{"compound": "beta-Ga₂O₃", "space_group": "C2/m", "system": "Na on the Ga site, octahedral Ga site, charge -2", "method": "r²SCAN", "distance between Na and its nearest O neighbour [angstrom]": 2.12, "k_stretch(Na–O) for the nearest O [eV/Å²]": 4.6, "d(Na–O) for the 2nd–3rd nearest O atoms [angstrom]": 2.20, "Na–O stretching force constant for the 2nd to 3rd nearest O atoms [eV/Å²]": 3.1, "distance between Na and its 4th closest O neighbour [angstrom]": 2.22, "k_stretch(Na–O) for the 4th nearest O [eV/Å²]": 2.8}
{"compound": "the reaction Mo((CH3)3CN)2(C2H5)Cl* → Mo((CH3)3CN)2(C2H4)Cl* + H* on Mo(110)", "method": "harmonic transition-state theory on r2SCAN+rVV10//rev-vdW-DF2", "remark": "the same calculation in rev-vdW-DF2 missed its lab check on barriers; a bond is so stretched that an adsorbate may be little more than its pieces", "log10(kf/s⁻¹) at 200 °C": 9.0, "log10(kf/s⁻¹) at 300 °C": 9.5, "log10(kf/s⁻¹) at 400 °C": 10.0}